First-principles data

Compound  Symmetry  Case  Theory  Remark  Result
CdLu  -  slab model of the (110) surface, about 13 Å thick, with mercury in place of the outermost cadmium  MS1  -  density of states within about 0.2 eV of the Fermi energy 0.630 states/eV per atom
ScTi2Co3  P4/mmm  -  DFT (r2SCAN)  -  density of states within about 0.2 eV of the Fermi energy 0.393 states/eV per atom; near-E_F spin polarization 69.19 %; largest local magnetic moment (spin contribution) 1.333 Bohr magnetons
Bi2In6Au  No. 10  -  DFT (r2SCAN)  -  E_f -0.06 eV/atom
HgZn3S4  P3m1  (11-20) surface, 9.6 Å film  hybrid DFT (HSE06)  -  mean nearest-neighbour (NN) spacing 2.327 Å; z_max − z_min of the slab's atomic positions 8.719 Å; smallest interatomic separation 2.246 Å
BaSr2CaSb2O  I4mm  -  rSCAN  -  enthalpy of mixing ΔH_mix from the I4mm end members BaSr3Sb2O and BaCa3Sb2O 47.24 meV atom⁻¹
InAg2Au3  No. 187  neutral In on the Ag site (In_Ag), 24-atom supercell, elemental reference states  r2SCAN+SOC  doubtful  formation energy E_f -0.12 eV
ordered Sn0.1875Ge0.6875Si0.125  No. 156  neutral Sn on the Ge site (Sn_Ge) (site 3 of 11), 48-atom supercell, elemental reference states  PET-OMat-S (machine-learned potential)  -  formation energy E_f 0.07 eV
Al5Ni2La(010)  No. 71  film thickness 14.0 Å  DFT (PBEsol)  -  surface formation energy 1.71 J m-2
Au3PdHf2  No. 99  Zr atom occupying a Hf lattice site (Zr_Hf) (next to 9 Au and 1 Pd), substitution level 1/8  HISS  -  density of states within about 0.4 eV of the Fermi energy 0.182 states/eV per atom
PtV2Si2  No. 127  Hf atom occupying a vanadium lattice site (Hf_V), substitution level 1/12  HSEsol  -  density of states within about 0.4 eV of the Fermi energy 0.431 states/eV per atom
AuMgCa2(110)  No. 123  film thickness 10.2 Å  sX-LDA  doubtful: it includes the strain energy of another functional's geometry  surface formation energy 0.62 J m-2
TaZrO4(001)  No. 14  film thickness 7.9 Å  DFT (PBEsol)  -  density of states within about 0.2 eV of the Fermi energy 0.396 states/eV per atom
Al2Ru  No. 139  Ge atom occupying an Al lattice site (Ge_Al), substitution level 1/32  DFT (r2SCAN)  -  lattice parameter a 3.128 Å; lattice parameter c 8.420 Å; average of the 14 shortest interatomic distances from the doping site 2.804 Å; lattice volume change on a per-atom basis 0.084 %
ScLaC  No. 59  Y atom occupying a La lattice site (Y_La), substitution level 1/12  r2SCAN+D3(BJ)-ATM  -  substitution energy E_sub -0.17 eV
A15 Nb3Ge  -  Ni atom occupying a Nb lattice site (Ni_Nb), substitution level 1/24  SOGGA  -  substitution energy E_sub -0.03 eV
In2AgCa3(110)  No. 123  film thickness 10.5 Å  vdW-DF3-opt2  -  calculated E_g 0.00 eV
Y3RhPd2InSn2  Amm2  (010) surface, 19.9 Å film  hybrid DFT (HSE06)  doubtful  density of states within about 0.2 eV of the Fermi energy 0.308 states/eV per atom
CoCN2  P63/mmc  neutral C-on-N antisite, 32-atom cell, from the pure elements  hybrid DFT (HSE06)  doubtful: it includes the strain energy of another functional's geometry  formation energy E_f 0.83 eV
NiIr3Sc4  No. 139  -  DFT (PBEsol)  -  density of states within about 0.4 eV of the Fermi energy 0.431 states/eV per atom
Ag3In  P63/mmc  (0001) surface, 9.5 Å film  DFT (PBEsol)  -  calculated E_g 0.00 eV
ordered Mg0.5Cd0.5S0.75Te0.25(11-20)  No. 156  film thickness 6.3 Å  DFT (LDA)  -  calculated E_g (direct) 2.068 eV
ZnIr2V(110)  No. 123  film thickness 7.9 Å  DFT (r2SCAN)  -  E_vac − E_F 4.97 eV
ordered RhNiAs0.5P0.5  No. 99  Sb atom occupying an As lattice site (Sb_As), substitution level 1/4  MACE-MPA-0 (machine-learned potential)  -  substitution energy E_sub 0.76 eV
ordered Ta0.5Nb0.5Co2  No. 187  neutral Ta vacancy (V_Ta), 36-atom supercell, elemental reference states  DFT (r2SCAN)  -  formation energy E_f 2.29 eV
WNb2Si6  No. 21  Al atom occupying a Si lattice site (Al_Si) (next to 2 Nb, 9 Si and 3 W), 16.7% Al substitution  DFT (r2SCAN)  -  density of states within about 0.4 eV of the Fermi energy 0.305 states/eV per atom
Ga2ZnS2Te2  No. 1  neutral S vacancy (V_S) (site 2 of 2), supercell size: 35 atoms  hybrid DFT (HSE06)  -  calculated largest E_g near the Fermi energy 2.069 eV; calculated E_LUMO − E_HOMO 2.069 eV
ScBi2SeS3Cl  Cm  -  DFT (PBEsol)  -  E_f -0.98 eV/atom
Ga2Al2PSb2As  Pmm2  -  WC  -  enthalpy of mixing ΔH_mix from the Pmm2 end members Ga2Al2PAs3 and Ga2Al2PSb3 24.29 meV atom⁻¹
ordered Mg0.2Cd0.4Hg0.4Te  No. 8  vanadium atom occupying a Cd lattice site (site 2 of 2), substitution level 1/6  DFT (r2SCAN)  -  M_tot per cell 3 Bohr magnetons; largest local magnetic moment (spin contribution) 2.642 Bohr magnetons
Pd5Ti3  No. 123  Be atom occupying a Pd lattice site (Be_Pd) (next to 2 Pd and 8 Ti), 10% Be substitution  OFR2  -  density of states within about 0.4 eV of the Fermi energy 0.673 states/eV per atom
Al2Co3Mg(110)  No. 123  film thickness 8.1 Å  DFT (LDA)  -  density of states within about 0.2 eV of the Fermi energy 1.221 states/eV per atom; near-E_F spin polarization -56.48 %; largest local magnetic moment (spin contribution) 0.741 Bohr magnetons
rhombohedral CuLaO3  -  W atom occupying a La lattice site (W_La), substitution level 1/8  DFT (r2SCAN)  -  density of states within about 0.4 eV of the Fermi energy 0.270 states/eV per atom